{"formula": "FeMg5O6", "sg": "C2/m", "xc": "r2SCAN+U shifted to the HSE06 gap", "refractive index n along [010] at λ = 589 nm": 1.80, "refractive index n at 34° from [100] (λ = 589 nm)": 1.80, "principal refractive index at 589 nm (axis inclined 54° to c)": 1.81}
{"formula": "C12H10O2S2", "sg": "P21/c", "xc": "r2SCAN+rVV10", "V/N [Å3/atom]": 10.2}
{"formula": "Pd3Cu2In2", "sg": "C2/m", "xc": "DFT-r2SCAN", "Drude plasma energy ħΩ_p [eV]": 7.14, "√⟨v_F²⟩ [×10⁵ m/s]": 9.59, "ρλ [×10⁻¹⁶ Ω m²]": 9.51, "plasma frequency along the direction where it is lowest [eV]": 6.42, "ħω_p (max) [eV]": 7.78, "ρ × λ (best axis) [×10⁻¹⁶ Ω m²]": 8.39}
{"formula": "RhCo", "sg": "P4/mmm", "xc": "DFT-r2SCAN", "logarithmic volume derivative of the magnetic moment": 0.48, "bulk modulus B [GPa]": 225}
{"formula": "Au2RhZr", "sg": "I4/mmm", "xc": "DFT-r2SCAN", "Drude plasma energy ħΩ_p [eV]": 4.30, "√⟨v_F²⟩ [×10⁵ m/s]": 6.60, "ρλ [×10⁻¹⁶ Ω m²]": 18.7, "plasma frequency along the direction where it is lowest [eV]": 3.57, "ħω_p (max) [eV]": 4.63, "ρ × λ (best axis) [×10⁻¹⁶ Ω m²]": 16.1}
{"formula": "Ba8Mg2Au", "sg": "C2/m", "xc": "DFT-r2SCAN", "ΔE_f [eV atom⁻¹]": -0.15}
{"formula": "CuNi5Si3", "sg": "P63/mcm", "xc": "DFT-r2SCAN", "reflectance at a wavelength of 450 nm [%]": 40, "reflectance at a wavelength of 550 nm [%]": 44, "reflectance at a wavelength of 633 nm [%]": 47, "reflectance at a wavelength of 650 nm [%]": 49}
{"formula": "Ga4Ag5Mg2", "sg": "P-1", "xc": "DFT-r2SCAN", "partial DOS of Ag 4d states at E_F per eV and Ag atom": 0.044, "partial DOS of Ga 4s states at E_F per eV and Ga atom": 0.076, "partial DOS of Ga 4p states at E_F per eV and Ga atom": 0.36}